formula	space group	system	theory	remark	result
TaB	Cmcm	(001) surface, 4.7 Å film	WC	doubtful: it includes the strain energy of another functional's geometry	E_surf 3.79 J m⁻²
Au-Cu-In compound AuCuIn4	I422, no. 97	-	r²SCAN	-	density of states N(E) averaged over approximately EF ± 0.4 eV 0.329 states/eV per atom
NiAs-type vanadium monophosphide	-	(10-10) slab, 8.0 Å film	PBE	-	E_vac − EF 4.75 eV
MgZn2O3 (magnesium zinc oxide)	P3m1, no. 156	copper at the zinc position (Cu_Zn) (site 3 of 4), 8.33% Cu	optB86b-vdW+U	doubtful	net magnetic moment of the simulation cell (spin only) 1 Bohr magnetons; largest local magnetic moment (spin contribution) 0.563 Bohr magnetons
L12 Fe3Pt	Pm-3m, no. 221	(111) slab, 6.5 Å film	vdW-DF-cx	doubtful: it includes the strain energy of another functional's geometry	E_surf 2.66 J m⁻²
CdCl2-type nickelous iodide	-	two-dimensional structure, 1 layer	LDA (VWN)	not the ground state	largest local magnetic moment (spin contribution) 1.188 Bohr magnetons
NaCl-type indium monophosphide	-	-	r²SCAN	-	a-axis lattice constant 5.494 Å
ordered LiCl0.75Br0.25	R-3m, no. 166	-	PBE	-	a-axis lattice constant 3.706 Å; c-axis lattice parameter 36.26 Å
Ti-Co-Al compound TiCo2Al	P4/mmm, no. 123	iron at the aluminum position (Fe_Al), 12.5% Fe	PBE	-	density of states N(E) averaged over approximately EF ± 0.4 eV 0.614 states/eV per atom; spin polarization near the Fermi level 21.86 %; net magnetic moment of the simulation cell (spin only) 11.97 Bohr magnetons; largest local magnetic moment (spin contribution) 2.787 Bohr magnetons
alpha-quartz beryllium difluoride	P3_121, no. 152	(0001) slab, 12.2 Å film	PBE	-	ionisation energy 8.91 eV
VBr3 (vanadium tribromide)	-	two-dimensional structure	PBEsol	-	calculated band gap 0.00 eV
zinc-blende germanium carbide	-	phosphorus at the germanium position (P_Ge), 1 in 16	r2SCAN+D3(BJ)	doubtful	net magnetic moment of the simulation cell (spin only) 0.248 Bohr magnetons; largest local magnetic moment (spin contribution) 0.007 Bohr magnetons